Relaxed structures from a DFT study of interstitial Li at the intrinsic stacking fault on (111) in AlN (F-43m)

They can include metastable forms, forms that only their symmetry keeps from distorting, and reference structures, such as a clean host or a free molecule. Many lattices were held, and may come from another functional. Learned potentials proposed many of the starting structures, and made any amorphous part.

A periodic cell with the fault and a point defect at one site (132 Al, 1 Li and 132 N atoms, charge +1), relaxed in r2SCAN:
265
Lattice="9.2651 -5.3492 0 0 10.6984 0 0 0 27.6933" pbc="T T T"
Al 4.632 -2.675 0.022
Al 7.72 -2.675 0.022
Al -0.001 0 0.023
Al 3.087 0 0.022
Al 6.176 0 0.022
Al 9.264 0 0.022
Al 1.543 2.674 0.023
Al 4.631 2.674 0.022
Al 7.72 2.675 0.022
Al 3.087 5.349 0.022
Al 6.176 5.349 0.022
Al 1.543 8.024 0.023
N 4.632 -2.675 1.914
N 7.721 -2.675 1.914
N 0 0 1.915
N 3.088 0 1.914
N 6.176 0 1.914
N 1.543 2.675 1.915
N 4.632 2.674 1.914
N 7.72 2.675 1.915
N -0.001 5.35 1.914
N 3.088 5.349 1.914
N 6.176 5.349 1.915
N 1.544 8.024 1.915
Al 6.177 -3.567 2.54
Al 1.544 -0.892 2.541
Al 4.632 -0.892 2.54
Al 7.72 -0.891 2.54
Al -0.001 1.783 2.541
Al 3.087 1.783 2.54
Al 6.176 1.783 2.54
Al 1.543 4.458 2.54
Al 4.632 4.457 2.54
Al 7.72 4.458 2.541
Al -0.001 7.133 2.54
Al 3.088 7.132 2.54
N 6.177 -3.567 4.435
N 1.544 -0.892 4.437
N 4.632 -0.892 4.435
N 7.721 -0.891 4.435
N -0.001 1.783 4.437
N 3.087 1.782 4.435
N 6.176 1.783 4.435
N 1.543 4.458 4.435
N 4.632 4.457 4.435
N 7.72 4.458 4.437
N 0 7.133 4.435
N 3.089 7.132 4.435
Al 7.721 -4.458 5.059
Al 3.088 -1.783 5.058
Al 6.177 -1.784 5.056
Al 1.543 0.891 5.059
Al 4.631 0.891 5.056
Al 7.721 0.892 5.056
Al 0 3.567 5.058
Al 3.087 3.566 5.056
Al 6.176 3.566 5.058
Al 1.544 6.242 5.056
Al 4.633 6.24 5.056
Al 0 8.916 5.059
N 7.722 -4.458 6.958
N 3.089 -1.783 6.956
N 6.178 -1.784 6.953
N 1.543 0.891 6.958
N 4.631 0.891 6.953
N 7.721 0.893 6.953
N 0 3.567 6.956
N 3.087 3.565 6.953
N 6.176 3.566 6.956
N 1.544 6.243 6.953
N 4.634 6.24 6.953
N 0 8.917 6.958
Al 4.634 -2.675 7.571
Al 7.722 -2.675 7.574
Al 0 0 7.579
Al 3.088 0 7.574
Al 6.177 0 7.567
Al 1.543 2.675 7.574
Al 4.631 2.674 7.571
Al 7.721 2.676 7.574
Al 3.088 5.349 7.567
Al 6.177 5.349 7.574
Al 0 5.351 7.571
Al 1.544 8.025 7.574
N 4.635 -2.676 9.472
N 7.722 -2.674 9.476
N 0 0 9.485
N 3.088 0 9.477
N 6.177 0 9.464
N 1.543 2.675 9.477
N 4.63 2.673 9.472
N 7.72 2.676 9.476
N 3.088 5.35 9.464
N 6.177 5.349 9.476
N 0 5.353 9.472
N 1.545 8.025 9.476
Al 6.178 -3.566 10.092
Al 1.546 -0.892 10.096
Al 4.637 -0.891 10.082
Al 7.719 -0.887 10.083
Al 0 1.785 10.096
Al 3.087 1.783 10.092
Al 6.175 1.78 10.083
Al 1.546 4.462 10.083
Al 4.629 4.458 10.082
Al 7.719 4.457 10.096
Al 0 7.134 10.092
Al 3.091 7.129 10.083
N 6.181 -3.568 11.998
N 1.55 -0.894 12.008
N 4.642 -0.892 11.983
N 7.718 -0.883 11.983
N 0 1.79 12.008
N 3.084 1.781 11.998
N 6.172 1.777 11.983
N 1.548 4.467 11.983
N 4.624 4.457 11.983
N 7.716 4.455 12.008
N 0 7.138 11.998
N 3.094 7.126 11.983
Al 7.721 -4.457 12.614
Al 3.11 -1.795 12.585
Al 6.183 -1.782 12.608
Al 1.545 0.892 12.614
Al 4.63 0.887 12.607
Al 7.718 0.897 12.608
Al 0 3.591 12.585
Al 3.083 3.567 12.608
Al 6.156 3.555 12.585
Al 1.548 6.246 12.608
Al 4.636 6.236 12.608
Al 0.001 8.916 12.614
N 7.741 -4.468 14.523
N 3.141 -1.813 14.475
N 6.193 -1.786 14.5
N 1.525 0.881 14.523
N 4.622 0.88 14.5
N 7.717 0.908 14.5
N 6.125 3.537 14.475
N 0.001 3.627 14.475
N 3.073 3.563 14.5
N 4.644 6.23 14.5
N 1.549 6.257 14.5
N 0 8.939 14.522
Al 1.636 -0.944 15.039
Al 0 1.889 15.039
Al 7.63 4.405 15.039
Al 6.179 -3.566 15.121
Al 4.655 -0.896 15.116
Al 7.715 -0.869 15.116
Al 3.087 1.783 15.121
Al 6.161 1.767 15.116
Al 1.551 4.48 15.116
Al 4.611 4.453 15.116
Al 0 7.135 15.121
Al 3.104 7.116 15.116
Li 0.001 0.001 16.22
N 6.158 -3.554 17.007
N 1.518 -0.876 16.978
N 4.624 -0.885 17.001
N 7.721 -0.901 17
N 0 1.754 16.978
N 3.108 1.795 17.007
N 6.186 1.789 17.001
N 1.545 4.448 17.001
N 4.642 4.464 17.001
N 7.748 4.474 16.978
N 0 7.111 17.007
N 3.079 7.138 17.001
Al 3.082 -1.778 17.625
Al 6.167 -1.773 17.631
Al 4.646 0.896 17.631
Al 7.718 0.879 17.631
Al 0 3.559 17.625
Al 3.099 3.576 17.631
Al 6.184 3.571 17.625
Al 1.547 6.228 17.631
Al 4.62 6.246 17.631
Al 7.661 -4.422 17.677
Al 1.604 0.927 17.677
Al 0 8.847 17.677
N 7.716 -4.454 19.535
N 3.082 -1.778 19.512
N 6.175 -1.781 19.518
N 1.549 0.895 19.535
N 4.635 0.893 19.518
N 7.72 0.89 19.518
N 0 3.559 19.512
N 3.09 3.569 19.518
N 6.184 3.57 19.512
N 1.545 6.239 19.518
N 4.63 6.243 19.518
N 0 8.911 19.535
Al 4.63 -2.672 20.154
Al 7.718 -2.665 20.166
Al 0 0.001 20.165
Al 3.097 -0.001 20.165
Al 6.177 0.001 20.159
Al 1.547 2.684 20.165
Al 4.635 2.677 20.154
Al 7.715 2.668 20.166
Al 0 5.347 20.154
Al 3.088 5.35 20.159
Al 6.168 5.348 20.165
Al 1.55 8.017 20.165
N 4.631 -2.674 22.04
N 7.72 -2.673 22.046
N 0 0 22.045
N 3.089 0 22.046
N 6.176 0 22.044
N 1.544 2.677 22.046
N 4.633 2.675 22.04
N 7.719 2.674 22.046
N 0 5.348 22.04
N 3.088 5.349 22.043
N 6.175 5.349 22.046
N 1.545 8.023 22.046
Al 6.175 -3.565 22.68
Al 1.544 -0.892 22.682
Al 4.633 -0.892 22.681
Al 7.721 -0.89 22.681
Al 0 1.784 22.682
Al 3.089 1.784 22.68
Al 6.175 1.783 22.681
Al 1.544 4.46 22.681
Al 4.631 4.457 22.681
Al 7.719 4.458 22.682
Al -0.001 7.131 22.68
Al 3.089 7.132 22.681
N 6.176 -3.566 24.565
N 1.544 -0.892 24.566
N 4.632 -0.892 24.566
N 7.72 -0.891 24.566
N -0.001 1.783 24.566
N 3.088 1.783 24.565
N 6.175 1.783 24.566
N 1.543 4.458 24.566
N 4.631 4.457 24.566
N 7.72 4.458 24.566
N -0.001 7.132 24.565
N 3.088 7.132 24.566
Al 7.72 -4.458 25.198
Al 3.088 -1.783 25.198
Al 6.176 -1.783 25.198
Al 1.544 0.892 25.198
Al 4.631 0.891 25.198
Al 7.72 0.892 25.198
Al -0.001 3.566 25.198
Al 3.087 3.566 25.198
Al 6.176 3.566 25.198
Al 1.544 6.241 25.198
Al 4.632 6.24 25.198
Al -0.001 8.915 25.198
N 7.72 -4.458 27.087
N 3.088 -1.783 27.087
N 6.176 -1.783 27.086
N 1.543 0.891 27.087
N 4.631 0.891 27.087
N 7.72 0.892 27.087
N -0.001 3.566 27.087
N 3.087 3.566 27.087
N 6.176 3.566 27.087
N 1.543 6.241 27.087
N 4.632 6.24 27.087
N -0.001 8.915 27.087

A periodic cell with the fault and a point defect at one site (132 Al, 1 Li and 132 N atoms, charge +1), relaxed in r2SCAN:
265
Lattice="9.2651 -5.3492 0 0 10.6984 0 0 0 27.6933" pbc="T T T"
Al 4.634 -2.674 0.021
Al 7.722 -2.674 0.021
Al 0.001 0 0.021
Al 3.09 0 0.021
Al 6.178 0 0.021
Al 1.545 2.675 0.022
Al 4.634 2.675 0.021
Al 7.722 2.675 0.021
Al 0.001 5.349 0.021
Al 3.089 5.35 0.021
Al 6.178 5.349 0.021
Al 1.545 8.024 0.021
N 4.633 -2.675 1.913
N 7.721 -2.675 1.913
N 0 0 1.913
N 3.089 0 1.913
N 6.178 0 1.913
N 1.545 2.675 1.914
N 4.633 2.674 1.913
N 7.721 2.675 1.913
N 0.001 5.349 1.913
N 3.088 5.349 1.913
N 6.177 5.349 1.913
N 1.545 8.024 1.913
Al 6.177 -3.566 2.539
Al 1.545 -0.891 2.539
Al 4.633 -0.891 2.539
Al 7.722 -0.892 2.539
Al 0 1.783 2.54
Al 3.089 1.783 2.54
Al 6.177 1.783 2.539
Al 1.545 4.458 2.54
Al 4.632 4.457 2.539
Al 7.721 4.458 2.539
Al 0.001 7.133 2.539
Al 3.089 7.133 2.539
N 6.177 -3.567 4.434
N 1.544 -0.89 4.434
N 4.633 -0.891 4.434
N 7.722 -0.892 4.434
N 0 1.783 4.436
N 3.089 1.783 4.436
N 6.177 1.783 4.434
N 1.544 4.458 4.436
N 4.632 4.457 4.434
N 7.72 4.458 4.434
N 0.001 7.133 4.434
N 3.088 7.133 4.434
Al 7.721 -4.458 5.057
Al 3.088 -1.782 5.055
Al 6.178 -1.783 5.055
Al 1.544 0.892 5.058
Al 4.633 0.891 5.057
Al 7.722 0.891 5.055
Al 0.001 3.566 5.058
Al 3.088 3.566 5.058
Al 6.176 3.566 5.055
Al 1.544 6.241 5.057
Al 4.632 6.24 5.055
Al 0 8.916 5.055
N 7.72 -4.458 6.955
N 3.088 -1.781 6.952
N 6.178 -1.784 6.952
N 1.544 0.893 6.957
N 4.633 0.891 6.955
N 7.722 0.891 6.952
N 0.001 3.565 6.957
N 3.087 3.566 6.957
N 6.175 3.565 6.952
N 1.544 6.242 6.955
N 4.631 6.24 6.952
N 0 8.917 6.952
Al 4.633 -2.675 7.566
Al 7.721 -2.675 7.573
Al 0 0.001 7.573
Al 3.089 0.001 7.573
Al 6.179 -0.001 7.57
Al 1.544 2.674 7.578
Al 4.632 2.674 7.573
Al 7.721 2.675 7.566
Al 0.001 5.349 7.573
Al 3.088 5.349 7.573
Al 6.175 5.348 7.57
Al 1.544 8.026 7.57
N 4.632 -2.675 9.463
N 7.722 -2.676 9.475
N -0.001 0.001 9.475
N 3.089 0.001 9.475
N 6.18 -0.002 9.471
N 1.544 2.674 9.484
N 4.632 2.673 9.475
N 7.721 2.674 9.463
N 0.001 5.349 9.475
N 3.087 5.349 9.475
N 6.174 5.347 9.471
N 1.544 8.027 9.471
Al 9.263 -3.567 10.095
Al 1.544 -0.89 10.091
Al 4.635 -0.895 10.081
Al 7.722 -0.893 10.091
Al 3.09 1.782 10.094
Al 6.181 1.782 10.081
Al 9.263 1.786 10.081
Al 1.544 4.459 10.095
Al 4.631 4.457 10.091
Al 7.719 4.454 10.081
Al 3.09 7.136 10.081
Al 6.173 7.132 10.081
N 9.26 -3.57 12.007
N 1.544 -0.887 11.997
N 4.638 -0.899 11.982
N 7.725 -0.895 11.997
N 3.094 1.779 12.007
N 6.186 1.781 11.982
N 9.262 1.791 11.982
N 7.715 4.45 11.982
N 1.544 4.463 12.007
N 4.628 4.454 11.997
N 3.092 7.14 11.982
N 6.168 7.13 11.982
Al 3.092 -1.779 12.606
Al 6.18 -1.789 12.606
Al 1.544 0.891 12.612
Al 4.654 0.878 12.583
Al 7.727 0.891 12.606
Al 0 3.565 12.613
Al 3.088 3.565 12.613
Al 6.174 3.56 12.606
Al 9.262 3.57 12.606
Al 4.627 6.24 12.606
Al 7.7 6.228 12.583
Al 1.544 6.264 12.584
N 3.093 -1.768 14.499
N 6.189 -1.796 14.499
N 1.545 0.914 14.521
N 4.686 0.86 14.474
N 7.737 0.887 14.499
N 0.02 3.554 14.521
N 3.068 3.553 14.522
N 6.165 3.553 14.499
N 9.261 3.581 14.499
N 4.617 6.236 14.499
N 7.669 6.21 14.474
N 1.545 6.3 14.474
Al 9.174 -3.62 15.037
Al 3.182 1.728 15.037
Al 1.544 4.563 15.037
Al 1.545 -0.89 15.12
Al 4.649 -0.91 15.115
Al 7.723 -0.893 15.12
Al 6.2 1.777 15.115
Al 9.259 1.805 15.115
Al 7.705 4.44 15.115
Al 4.631 4.456 15.12
Al 6.155 7.126 15.115
Al 3.095 7.154 15.115
Li 1.549 2.672 16.212
N 6.186 -3.562 17
N 4.624 -0.888 17
N 7.703 -0.882 17.006
N 0.028 1.797 16.976
N 3.064 1.797 16.976
N 6.169 1.788 17
N 1.545 4.426 16.976
N 4.652 4.468 17.006
N 7.731 4.461 16.999
N 0.001 7.121 17
N 3.09 7.121 17
N 1.545 9.784 17.006
Al 7.729 -4.455 17.624
Al 6.165 -1.78 17.63
Al 4.627 0.894 17.624
Al 7.712 0.9 17.63
Al 6.191 3.569 17.63
Al 9.263 3.552 17.63
Al 1.545 6.232 17.624
Al 4.644 6.249 17.63
Al 3.092 8.901 17.63
Al 9.207 -1.75 17.674
Al 1.545 0.822 17.675
Al 3.149 3.599 17.675
N 7.729 -4.454 19.511
N 6.175 -1.783 19.517
N 9.262 -1.781 19.533
N 1.545 0.886 19.534
N 4.627 0.895 19.511
N 7.72 0.892 19.517
N 3.094 3.568 19.534
N 6.18 3.566 19.517
N 1.545 6.232 19.51
N 4.636 6.242 19.517
N 0.001 8.912 19.517
N 3.09 8.912 19.517
Al 4.634 -2.675 20.158
Al 7.713 -2.677 20.164
Al 3.095 -0.007 20.164
Al 6.175 0.001 20.153
Al 9.263 0.008 20.164
Al 1.545 2.674 20.163
Al 4.643 2.672 20.164
Al 7.722 2.674 20.158
Al 9.26 5.342 20.164
Al 3.093 5.357 20.164
Al 6.181 5.35 20.153
Al 1.545 8.02 20.153
N 4.634 -2.675 22.042
N 7.721 -2.675 22.044
N 0 -0.001 22.044
N 3.091 -0.001 22.045
N 6.177 0 22.038
N 1.546 2.674 22.044
N 4.635 2.674 22.045
N 7.722 2.674 22.042
N 6.179 5.35 22.038
N 0.001 5.35 22.044
N 3.09 5.351 22.044
N 1.546 8.022 22.038
Al 6.177 -3.567 22.68
Al 1.546 -0.893 22.678
Al 4.635 -0.892 22.68
Al 7.721 -0.891 22.678
Al 0.001 1.782 22.68
Al 3.091 1.782 22.681
Al 6.18 1.782 22.68
Al 1.546 4.458 22.681
Al 4.635 4.458 22.678
Al 7.721 4.457 22.68
Al 0.002 7.134 22.68
Al 3.09 7.134 22.68
N 6.178 -3.566 24.565
N 1.546 -0.891 24.564
N 4.635 -0.891 24.565
N 7.722 -0.891 24.564
N 0.001 1.783 24.565
N 3.09 1.783 24.565
N 6.179 1.783 24.565
N 1.546 4.458 24.565
N 4.634 4.458 24.564
N 7.722 4.458 24.565
N 0.002 7.133 24.565
N 3.09 7.133 24.565
Al 7.722 -4.458 25.197
Al 3.09 -1.782 25.197
Al 6.179 -1.783 25.197
Al 1.546 0.892 25.197
Al 4.635 0.892 25.197
Al 7.723 0.892 25.197
Al 0.001 3.566 25.197
Al 3.09 3.566 25.197
Al 6.178 3.566 25.197
Al 1.546 6.241 25.197
Al 4.634 6.241 25.197
Al 0.002 8.916 25.197
N 7.722 -4.457 27.086
N 3.09 -1.783 27.085
N 6.178 -1.783 27.085
N 1.545 0.892 27.086
N 4.634 0.892 27.086
N 7.722 0.892 27.085
N 0.001 3.566 27.086
N 3.09 3.566 27.086
N 6.178 3.566 27.085
N 1.545 6.241 27.086
N 4.633 6.241 27.086
N 0.001 8.916 27.085

A periodic cell with the fault and a point defect at one site (132 Al, 1 Li and 132 N atoms, charge +1), relaxed in r2SCAN:
265
Lattice="9.2651 -5.3492 0 0 10.6984 0 0 0 27.6933" pbc="T T T"
Al 7.703 -2.669 0.019
Al 0.003 0.003 0.016
Al 6.172 0.002 0.016
Al 9.251 0.012 0.019
Al 7.737 2.68 0.02
Al 3.087 5.344 0.016
Al 6.189 5.362 0.02
Al 1.54 8.006 0.02
Al 4.635 8.007 0.019
Al 3.087 -0.088 0.078
Al 1.467 2.718 0.078
Al 4.708 2.718 0.079
N 7.718 -2.673 1.908
N 0.005 0.004 1.904
N 3.087 -0.008 1.932
N 6.17 0.004 1.904
N 9.262 0.002 1.907
N 1.536 2.679 1.933
N 4.639 2.68 1.933
N 7.723 2.676 1.908
N 3.088 5.343 1.904
N 6.179 5.351 1.908
N 1.543 8.021 1.908
N 4.632 8.022 1.907
Al 6.176 -3.565 2.55
Al 7.718 -0.89 2.546
Al 7.722 4.459 2.546
Al -0.001 7.133 2.55
Al 3.088 7.13 2.546
Al 9.253 -3.568 2.559
Al 4.639 -0.899 2.559
Al 3.088 1.783 2.557
Al 6.187 1.781 2.559
Al 1.54 4.469 2.559
Al 4.635 4.469 2.559
Al 1.536 9.799 2.559
N 6.176 -3.566 4.435
N 9.262 -3.567 4.439
N 4.634 -0.892 4.439
N 7.72 -0.891 4.432
N 3.088 1.784 4.437
N 6.178 1.782 4.439
N 1.543 4.461 4.439
N 4.632 4.46 4.439
N 7.721 4.458 4.432
N 0 7.133 4.435
N 3.088 7.132 4.432
N 1.542 9.806 4.439
Al 6.178 -1.784 5.074
Al 9.263 -1.782 5.072
Al 1.543 0.891 5.074
Al 4.633 0.891 5.074
Al 7.722 0.891 5.073
Al 3.088 3.568 5.074
Al 6.177 3.567 5.072
Al 9.262 3.565 5.073
Al 1.544 6.244 5.073
Al 4.632 6.243 5.073
Al 7.718 6.24 5.073
Al 3.088 8.914 5.072
N 7.72 -4.458 6.958
N 3.088 -1.783 6.958
N 6.177 -1.783 6.959
N 1.544 0.891 6.959
N 4.633 0.892 6.959
N 7.721 0.891 6.958
N 0 3.566 6.958
N 3.088 3.566 6.959
N 6.177 3.566 6.958
N 9.264 3.566 6.959
N 1.544 6.242 6.958
N 4.632 6.241 6.958
Al 4.633 -2.674 7.592
Al 7.721 -2.675 7.592
Al 0 0 7.592
Al 3.089 0 7.592
Al 6.177 0 7.592
Al 1.544 2.675 7.592
Al 4.633 2.675 7.592
Al 7.721 2.674 7.592
Al 0 5.349 7.592
Al 3.088 5.35 7.592
Al 6.176 5.349 7.592
Al 1.544 8.024 7.592
N 4.633 -2.675 9.481
N 7.721 -2.675 9.481
N 0 -0.001 9.481
N 3.089 -0.001 9.481
N 6.177 0 9.481
N 1.544 2.674 9.48
N 4.633 2.674 9.481
N 7.721 2.674 9.481
N 0 5.349 9.481
N 3.089 5.349 9.481
N 6.177 5.349 9.481
N 1.544 8.023 9.481
Al 6.177 -3.567 10.111
Al 1.544 -0.892 10.111
Al 4.633 -0.892 10.111
Al 7.721 -0.892 10.111
Al 0 1.782 10.111
Al 3.089 1.782 10.111
Al 6.177 1.782 10.111
Al 1.544 4.457 10.111
Al 4.633 4.457 10.111
Al 7.721 4.457 10.111
Al 0 7.132 10.111
Al 3.088 7.132 10.111
N 6.177 -3.567 12.003
N 1.544 -0.893 12.002
N 4.633 -0.893 12.002
N 7.721 -0.893 12.002
N 0 1.782 12.002
N 3.089 1.782 12.002
N 6.177 1.782 12.002
N 1.544 4.456 12.002
N 4.633 4.457 12.003
N 7.721 4.457 12.002
N 0 7.131 12.003
N 3.088 7.131 12.002
Al 7.721 -4.459 12.628
Al 3.088 -1.784 12.628
Al 6.177 -1.784 12.628
Al 1.544 0.891 12.628
Al 4.633 0.891 12.628
Al 7.721 0.89 12.628
Al 0 3.565 12.628
Al 3.089 3.565 12.628
Al 6.177 3.565 12.628
Al 1.544 6.24 12.628
Al 4.633 6.24 12.628
Al 0 8.914 12.628
N 7.721 -4.458 14.512
N 3.088 -1.784 14.512
N 6.176 -1.783 14.512
N 1.544 0.891 14.512
N 4.632 0.891 14.512
N 7.721 0.891 14.512
N 0 3.566 14.512
N 3.088 3.565 14.512
N 6.176 3.565 14.512
N 1.544 6.24 14.512
N 4.632 6.24 14.512
N 0 8.915 14.512
Al 6.176 -3.567 15.124
Al 1.544 -0.892 15.124
Al 4.632 -0.892 15.124
Al 7.721 -0.892 15.124
Al 0 1.783 15.124
Al 3.088 1.782 15.124
Al 6.176 1.782 15.124
Al 1.544 4.457 15.124
Al 4.632 4.457 15.124
Al 7.72 4.457 15.124
Al 0 7.132 15.124
Al 3.088 7.132 15.124
N 6.176 -3.566 17.01
N 1.544 -0.891 17.01
N 4.632 -0.891 17.011
N 7.721 -0.892 17.011
N 0 1.783 17.011
N 3.088 1.784 17.011
N 6.176 1.783 17.011
N 1.544 4.458 17.011
N 4.632 4.458 17.011
N 7.72 4.458 17.011
N -0.001 7.133 17.01
N 3.088 7.133 17.011
Al 7.72 -4.457 17.617
Al 3.088 -1.782 17.619
Al 6.176 -1.783 17.618
Al 1.544 0.892 17.619
Al 4.632 0.892 17.619
Al 7.72 0.892 17.617
Al 0 3.566 17.618
Al 3.088 3.566 17.619
Al 6.176 3.566 17.619
Al 1.543 6.241 17.617
Al 4.632 6.241 17.617
Al 0 8.916 17.617
N 7.721 -4.456 19.516
N 3.087 -1.782 19.519
N 6.174 -1.782 19.517
N 1.544 0.892 19.52
N 4.631 0.892 19.52
N 7.719 0.893 19.517
N 0 3.566 19.519
N 3.087 3.566 19.52
N 6.175 3.566 19.519
N 1.543 6.24 19.517
N 4.632 6.24 19.517
N 0 8.916 19.517
Al 9.264 -5.349 20.131
Al 7.718 -2.673 20.131
Al 3.087 0.001 20.134
Al 6.176 0 20.132
Al 9.262 0.001 20.131
Al 1.544 2.675 20.134
Al 4.631 2.675 20.134
Al 7.722 2.676 20.131
Al 3.087 5.35 20.132
Al 6.178 5.351 20.131
Al 1.543 8.022 20.131
Al 4.631 8.022 20.131
N 7.715 -2.671 22.032
N 0 0.002 22.034
N 3.087 0.002 22.043
N 6.174 0.001 22.034
N 9.259 0.002 22.032
N 1.544 2.674 22.043
N 4.63 2.674 22.043
N 7.724 2.678 22.032
N 3.087 5.347 22.035
N 6.18 5.351 22.032
N 1.544 8.019 22.031
N 4.63 8.019 22.032
Al 6.175 -3.566 22.65
Al 9.254 -3.562 22.639
Al 4.633 -0.901 22.639
Al 6.185 1.787 22.639
Al 9.264 1.783 22.65
Al 1.536 4.464 22.639
Al 4.639 4.464 22.639
Al 1.541 9.798 22.638
Al 7.717 -0.89 22.652
Al 3.087 1.783 22.654
Al 7.722 4.46 22.651
Al 3.087 7.13 22.651
N 9.244 -3.561 24.543
N 4.637 -0.912 24.543
N 6.196 1.789 24.543
N 1.528 4.472 24.543
N 4.647 4.472 24.543
N 1.538 9.786 24.543
N 6.175 -3.566 24.553
N 7.717 -0.89 24.555
N 3.087 1.783 24.588
N 9.264 1.783 24.553
N 7.722 4.459 24.555
N 3.087 7.129 24.555
Al 1.469 0.849 25.117
Al 4.705 0.849 25.117
Al 3.088 3.651 25.117
Al 6.183 -1.793 25.178
Al 9.257 -1.779 25.177
Al 7.732 0.89 25.178
Al 6.183 3.57 25.177
Al 9.257 3.556 25.178
Al 7.707 6.239 25.178
Al 1.538 6.252 25.178
Al 4.636 6.252 25.178
Al 3.087 8.907 25.176
Li 3.087 1.782 26.449
N 7.73 -4.448 27.075
N 6.163 -1.778 27.075
N 9.241 -1.769 27.076
N 1.569 0.906 27.067
N 4.605 0.907 27.068
N 7.709 0.901 27.075
N 3.088 3.535 27.068
N 6.2 3.58 27.077
N 1.541 6.227 27.075
N 4.633 6.227 27.075
N 0.012 8.92 27.075
N 3.087 8.888 27.076
